DFT results

We ran HISS on a Si dangling bond (backed by three Si, a centre of the Pb family) near the interface of SiO2/Si(001) (0.9 Å into the Si from interface 1, total charge 0, reaction: Si-H + HF → Si-F + H2) (remark: one path at one site in one model; not checked against measurements) and found that its forward barrier is 1.64 eV, its reverse barrier is 2.42 eV and its reaction energy (final less initial state) is -0.78 eV.